According to rev-vdW-DF2, C* on Mo(110) with 6.2 pre-adsorbed O* per nm² (surface cell area 1.12 nm²) (remark: the layer rearranges into a higher form than its reference, and a lower one may exist) has a q_ads (Bader) of -1.42 e, a change in surface work function after adsorption of 0.01 eV and a highest harmonic vibrational frequency of the adsorbate of 812 cm-1.
According to r2SCAN+rVV10, Zr(NMe2)4 adsorbed on bare Ru(0001) (non-dissociative adsorption, θ = 0.99 nm⁻²) has an adsorbate net charge from Bader analysis of -0.02 e and a Φ(with adsorbate) − Φ(without adsorbate) of -1.92 eV.
According to r2SCAN+rVV10, Si(nPr)Cl3 adsorbed on amorphous SiO2 with 4.1 F per nm² (non-dissociative adsorption, θ = 0.69 nm⁻²) (remark: one small patch, and a learned potential made the glass; the surface is metastable, as it has a lower form) has an adsorbate net charge from Bader analysis of 0.03 e and a shift in the local vacuum level above the surface upon adsorption of 0.10 eV.
According to r2SCAN+rVV10, COS adsorbed on Ir(111), with a quarter layer of O in fcc hollows (2×2) (coverage 0.98 per nm², intact) (remark: at best metastable, as a reacted form is lower in r2SCAN+rVV10) has an adsorbate net charge from Bader analysis of -0.23 e and a Φ(with adsorbate) − Φ(without adsorbate) of 0.30 eV.
According to r2SCAN+rVV10, C2H6 adsorbed on amorphous Al2O3 with 7.2 OH per nm² (coverage 0.90 per nm², intact) (remark: one small patch, and a learned potential made the glass; the surface is metastable, as it has a lower form) has an adsorbate net charge from Bader analysis of 0.00 e and a shift in the local vacuum level above the surface upon adsorption of -0.03 eV.
According to r2SCAN+rVV10, MoO2Cl2 adsorbed on H-terminated Si(110), with one H on each top Si atom (non-dissociative adsorption, θ = 0.80 nm⁻²) (remark: at best metastable, as a reacted form is lower in r2SCAN+rVV10) has an adsorbate net charge from Bader analysis of -0.03 e and a shift in the local vacuum level above the surface upon adsorption of 0.19 eV.
At the rev-vdW-DF2 level, the CH3N–MoSi2(110) adsorption system (tetragonal substrate, molybdenum/silicon surface termination) shows a q_ads (Bader) of -1.36 e, a work function change upon adsorption at one adsorbate per 1.25 nm² of -0.31 eV and a highest harmonic vibrational frequency of the adsorbate of 2992 cm-1.
At the r2SCAN+rVV10 level, HfCl4 over fluorinated m-HfO2(001) (7.6 F_br per nm²) (non-dissociative adsorption, θ = 0.95 nm⁻²) (remark: one of several forms of this termination; the surface is metastable, as it has a lower form) shows an adsorbate net charge from Bader analysis of 0.04 e and a shift in the local vacuum level above the surface upon adsorption of 0.62 eV.
According to rev-vdW-DF2, the CHCHCHCHCHCHO adsorbate on Rh(111) has a q_ads (Bader) of -0.69 e, a work function change upon adsorption at one adsorbate per 1.01 nm² of -0.92 eV and a highest harmonic vibrational frequency of the adsorbate of 3054 cm-1.
At the r2SCAN+rVV10 level, adsorbed H2Se on clean TiN(100) (non-dissociative adsorption, θ = 0.86 nm⁻²) (remark: the program warned about an electronic state) shows an adsorbate net charge from Bader analysis of 0.01 e and a Φ(with adsorbate) − Φ(without adsorbate) of -0.21 eV.
At the r2SCAN+rVV10 level, atomic H on bare a-InGaZnO4 (coverage of 0.86 nm⁻²) (remark: a self-trapped state could be lower; the gap nearly closes, so it's sensitive to the cell and method; one small patch, and a learned potential made the glass) shows an adsorbate net charge from Bader analysis of 0.62 e, a shift in the local vacuum level above the surface upon adsorption of -0.89 eV and an adsorbate magnetic moment, Hirshfeld spin analysis, magnitude of 0.00 Bohr magnetons.
At the rev-vdW-DF2 level, CHCCHCHC adsorbed on Si-terminated C49-TiSi2(021) (axes a < c < b) shows a q_ads (Bader) of -3.35 e, a work function change upon adsorption at one adsorbate per 1.36 nm² of -0.35 eV and a highest harmonic vibrational frequency of the adsorbate of 3059 cm-1.
At the rev-vdW-DF2 level, Co(tmeda)(C2H4)Cl adsorbed on Al/Co-terminated CoAl(110) (tmeda: tetramethylethylenediamine) (remark: a pose with a barely broken bond is lower; some starts fell apart, so it may be short-lived) shows a q_ads (Bader) of -1.49 e, a work function change upon adsorption at one adsorbate per 1.6 nm² of -1.45 eV and a highest harmonic vibrational frequency of the adsorbate of 3053 cm-1.
According to rev-vdW-DF2, CH3CH2CH adsorbed on Al-terminated θ-CuAl2(001) has a q_ads (Bader) of -1.40 e, a work function change upon adsorption at one adsorbate per 1.46 nm² of -0.09 eV and a highest harmonic vibrational frequency of the adsorbate of 2997 cm-1.
At the rev-vdW-DF2 level, Ta(N(CH3)2)4N adsorbed on N-terminated ε-TaN(10-11) (remark: some starts fell apart, so it may be short-lived) shows a q_ads (Bader) of -1.13 e, a work function change upon adsorption at one adsorbate per 1.96 nm² of -0.71 eV and a highest harmonic vibrational frequency of the adsorbate of 3045 cm-1.